Computed values

According to r2SCAN with semicore states, a Ga atom (bonded to 4 O at 1.79 to 1.87 Å) in amorphous mixed oxide of indium, gallium and zinc in the atomic proportions 1:3:6 (defect-free, quenched sample 2) (remark: such values missed their lab check; a learned potential made the glass) has a ⁷¹Ga quadrupole coupling C_Q (eQV_zz/h) of -19.1 MHz. At the LAK on r2SCAN geometries level, a Ga atom (bonded to 4 O; 3.88 Å from the defect) at interstitial H (charge +1; as a hydroxyl; nearest metals Ga at 2.5 Å, Ga at 2.5 Å, In at 2.6 Å, Ga at 2.9 Å and Ga at 3.3 Å) in amorphous mixed oxide of indium, gallium and zinc in the atomic proportions 1:2:1 (remark: such values missed their lab check; a learned potential made the glass) shows a ⁷¹Ga quadrupole coupling C_Q (eQV_zz/h) of -14.5 MHz. According to r²SCAN, a Ga atom (bonded to 4 O at 1.83 to 1.87 Å) in InGaZnO4 (amorphous) (defect-free, quenched sample 2) (remark: such values missed their lab check; a learned potential made the glass) has a ⁷¹Ga quadrupole coupling C_Q (eQV_zz/h) of -15.5 MHz and an electric field gradient asymmetry parameter of 0.63. According to HSE06 on r2SCAN geometries, a Ga atom (bonded to 4 O; 2.44 Å from the defect) at interstitial H (charge +1; as a hydroxyl; nearest metals Ga at 2.4 Å, Ga at 2.4 Å, Ga at 2.7 Å, Ga at 2.7 Å and Ga at 2.7 Å) in Ga2O3 (amorphous) (remark: such values missed their lab check; a learned potential made the glass; the sign means little, as η is near 1) has a ⁷¹Ga quadrupole coupling C_Q (eQV_zz/h) of -9.7 MHz. At the HSE06 on r2SCAN geometries level, a Ga atom (bonded to 4 O; 3.82 Å from the defect) at interstitial H (charge +1; as a hydroxyl; nearest metals Ga at 2.4 Å, Zn at 2.5 Å, In at 2.5 Å, Zn at 2.7 Å and In at 2.7 Å) in amorphous mixed oxide of indium, gallium and zinc in the atomic proportions 4:2:3 (remark: such values missed their lab check; a learned potential made the glass) shows a ⁷¹Ga quadrupole coupling C_Q (eQV_zz/h) of 18.0 MHz. According to r²SCAN, a Ga atom (bonded to 5 O; 3.54 Å from the defect) at interstitial H (charge -1; as a hydroxyl; nearest metals Zn at 2.5 Å, In at 2.6 Å, Zn at 2.6 Å, Zn at 2.9 Å and Zn at 3.0 Å) in amorphous In-Ga-Zn oxide (In:Ga:Zn = 1:1:2) (remark: such values missed their lab check; a learned potential made the glass; it may ionize in a larger cell; metals trap two of the electrons, and in HSE06 such forms are almost never as stable as charge +1; includes a lasting rearrangement of the glass) has a ⁷¹Ga quadrupole coupling C_Q (eQV_zz/h) of 20.8 MHz and an electric field gradient asymmetry parameter of 0.08. According to HSE06 on r2SCAN geometries, a Ga atom (bonded to 5 O; to 4 O without the defect; 2.96 Å from the defect) at interstitial H (charge -1; as H on metal; nearest metals Zn at 1.6 Å, Ga at 1.9 Å, Zn at 2.3 Å, Ga at 2.8 Å and Ga at 3.0 Å) in amorphous mixed oxide of indium, gallium and zinc in the atomic proportions 2:3:1 (remark: such values missed their lab check; a learned potential made the glass; usually not the lowest form at this charge) has a ⁷¹Ga quadrupole coupling C_Q (eQV_zz/h) of -21.0 MHz. At the LAK on r2SCAN geometries level, a Ga atom (bonded to 4 O; 3.96 Å from the defect) at an O vacancy (charge +2; the missing O was bonded to 2 Ga and 2 Zn; nearest metals Ga at 1.8 Å, Ga at 2.4 Å, Zn at 2.5 Å, Zn at 2.8 Å and Zn at 2.8 Å) in a-Ga-Zn-O (cation ratio Ga:Zn = 1:1) (remark: such values missed their lab check; a learned potential made the glass; includes a lasting rearrangement of the glass) shows a ⁷¹Ga quadrupole coupling C_Q (eQV_zz/h) of -14.8 MHz. According to r²SCAN, a Ga atom (bonded to 4 O at 1.82 to 1.86 Å) in amorphous mixed oxide of indium, gallium and zinc in the atomic proportions 5:1:3 (defect-free, quenched sample 3) (remark: such values missed their lab check; a learned potential made the glass) has a ⁷¹Ga quadrupole coupling C_Q (eQV_zz/h) of -11.2 MHz and an electric field gradient asymmetry parameter of 0.77. At the HSE06 on r2SCAN geometries level, a Ga atom (bonded to 4 O; 3.05 Å from the defect) at interstitial H (charge -1; as a hydroxyl; nearest metals Ga at 2.4 Å, In at 2.7 Å, In at 2.8 Å, Ga at 3.1 Å and Zn at 3.4 Å) in amorphous mixed oxide of indium, gallium and zinc in the atomic proportions 1:3:2 (remark: such values missed their lab check; a learned potential made the glass; metals trap two of the electrons, and in HSE06 such forms are almost never as stable as charge +1) shows a ⁷¹Ga quadrupole coupling C_Q (eQV_zz/h) of 11.2 MHz. According to LAK on r2SCAN geometries, a Ga atom (bonded to 4 O; 2.98 Å from the defect) at interstitial H (charge -1; as a hydroxyl; nearest metals In at 2.4 Å, Ga at 2.5 Å, In at 2.5 Å, In at 2.7 Å and Ga at 3.0 Å) in a-In-Ga-O (cation ratio In:Ga = 1:1) (remark: such values missed their lab check; a learned potential made the glass; metals trap two of the electrons, and in HSE06 such forms are almost never as stable as charge +1; includes a lasting rearrangement of the glass) has a ⁷¹Ga quadrupole coupling C_Q (eQV_zz/h) of -13.4 MHz. At the LAK on r2SCAN geometries level, a Ga atom (bonded to 5 O; 2.56 Å from the defect) at interstitial H (charge +1; as a hydroxyl; nearest metals Ga at 2.4 Å, In at 2.4 Å, Ga at 2.6 Å, Ga at 2.6 Å and In at 2.8 Å) in a-In-Ga-O (cation ratio In:Ga = 2:1) (remark: such values missed their lab check; a learned potential made the glass; includes a lasting rearrangement of the glass) shows a ⁷¹Ga quadrupole coupling C_Q (eQV_zz/h) of -17.3 MHz. At the LAK on r2SCAN geometries level, a Ga atom (bonded to 4 O; 3.22 Å from the defect) at interstitial H (charge -1; as H on metal; nearest metals Ga at 1.7 Å, In at 2.0 Å, Ga at 3.1 Å, Ga at 3.2 Å and Ga at 3.2 Å) in a-In-Ga-O (cation ratio In:Ga = 1:5) (remark: such values missed their lab check; a learned potential made the glass; usually not the lowest form at this charge; includes a lasting rearrangement of the glass) shows a ⁷¹Ga quadrupole coupling C_Q (eQV_zz/h) of 14.7 MHz. According to r²SCAN, a Ga atom (bonded to 5 O; 3.46 Å from the defect) at an O vacancy holding one H (charge -1; as H on metal; the missing O was bonded to 2 In and 2 Ga; nearest metals In at 2.0 Å, In at 2.3 Å, Ga at 2.3 Å, Ga at 2.3 Å and In at 2.9 Å) in amorphous mixed oxide of indium, gallium and zinc in the atomic proportions 3:2:1 (remark: such values missed their lab check; a learned potential made the glass; it may ionize in a larger cell; metals trap two of the electrons, and in HSE06 such forms are almost never as stable as charge +1; the sign means little, as η is near 1) has a ⁷¹Ga quadrupole coupling C_Q (eQV_zz/h) of 16.4 MHz and an electric field gradient asymmetry parameter of 0.91. According to HSE06 on r2SCAN geometries, a Ga atom (bonded to 4 O; 3.53 Å from the defect) at an O vacancy holding one H (charge -1; as H on metal; the missing O was bonded to 3 In; nearest metals In at 1.8 Å, In at 1.9 Å, In at 2.1 Å, Ga at 3.5 Å and In at 3.7 Å) in amorphous mixed oxide of indium, gallium and zinc in the atomic proportions 3:1:1 (remark: such values missed their lab check; a learned potential made the glass; it may ionize in a larger cell; metals trap two of the electrons, and in HSE06 such forms are almost never as stable as charge +1) has a ⁷¹Ga quadrupole coupling C_Q (eQV_zz/h) of -22.9 MHz. According to r²SCAN, a Ga atom (bonded to 4 O at 1.80 to 1.86 Å) in a-In-Ga-O (cation ratio In:Ga = 1:2) (defect-free, quenched sample 1) (remark: such values missed their lab check; a learned potential made the glass) has a ⁷¹Ga quadrupole coupling C_Q (eQV_zz/h) of 19.8 MHz and an electric field gradient asymmetry parameter of 0.70.